Computed values

According to PW6B95-D3(BJ)//ωB97X-D3(BJ), the product complex of the gas-phase reaction RuCp2 + SiCl(OSiH3)3 → RuCpCl + Si(OSiH3)3(cyclo[CHCHCHCHCH]) (singlet; second reactant: a molecular model of a chloride; surface modeled: silica) (remark: not checked against measurements) has a ΔH_298 with respect to the isolated reactants of 124.8 kJ/mol. According to r2SCAN-D4//ωB97X-D3(BJ), the product complex of the gas-phase ligand exchange CrO2Cl2 + Zn(C2H5)2 → CrO2(C2H5)Cl + Zn(C2H5)Cl (singlet) (remark: not checked against measurements) has a ΔH_298 with respect to the isolated reactants of -129.2 kJ/mol. At the PW6B95-D3(BJ)//ωB97X-D3(BJ) level, the reactant complex of the gas-phase reaction Al(CH3)3 + Si(OH)3(Si(OH)3) → Al(Si(OH)3)(CH3)2 + Si(OH)3(CH3) (singlet; second reactant: a molecular model of an oxygen vacancy, which is an Si-Si bond; surface modeled: silica) (remark: not checked against measurements) shows a ΔH_298 with respect to the isolated reactants of -84.8 kJ/mol. According to PW6B95-D3(BJ)//ωB97X-D3(BJ), the reactant-side complex (gas-phase protolysis, WOCl<sub>4</sub> + N<sub>2</sub>H<sub>4</sub> → WO(NH<sub>2</sub>NH)Cl<sub>3</sub> + HCl) (2S+1 = 1) (remark: not checked against measurements) has a ΔH_298 with respect to the isolated reactants of -96.0 kJ/mol. At the r2SCAN-D4//ωB97X-D3(BJ) level, an intermediate of the gas-phase silylation Pt(acac)2 + SiH4 → Pt(SiH3)(acac) + Hacac (singlet, whose only reacting bonds are the old Pt-O and the new Pt-Si; Hacac: acetylacetone (enol), acac: acetylacetonate) (remark: not checked against measurements) shows a ΔH_298 with respect to the isolated reactants of -53.8 kJ/mol. At the ωB97M-V//ωB97X-D3(BJ) level, the post-reaction complex for the gas-phase ligand metathesis Al(CH<sub>3</sub>)<sub>2</sub>Cl + Al(C<sub>2</sub>H<sub>5</sub>)<sub>3</sub> → Al(C<sub>2</sub>H<sub>5</sub>)(CH<sub>3</sub>)<sub>2</sub> + Al(C<sub>2</sub>H<sub>5</sub>)<sub>2</sub>Cl (2S+1 = 1) (remark: not checked against measurements) shows a ΔH_298 with respect to the isolated reactants of -105.1 kJ/mol. According to PBE0-D3(BJ)//ωB97X-D3(BJ), an intermediate of the gas-phase ligand exchange NbCl5 + AlH(CH3)2 → NbHCl4 + Al(CH3)2Cl (singlet, with both the old and the new bonds) (remark: not checked against measurements) has a ΔH_298 with respect to the isolated reactants of -140.2 kJ/mol. According to PBE0-D3(BJ)//ωB97X-D3(BJ), an intermediate species in the vapor-phase ligand exchange of RhCl(CO)<sub>2</sub> with Al(C<sub>2</sub>H<sub>5</sub>)<sub>3</sub> producing Rh(C<sub>2</sub>H<sub>5</sub>)(CO)<sub>2</sub> and Al(C<sub>2</sub>H<sub>5</sub>)<sub>2</sub>Cl (singlet, both breaking and forming bonds present) (remark: not checked against measurements) has a ΔH_298 with respect to the isolated reactants of -179.8 kJ/mol.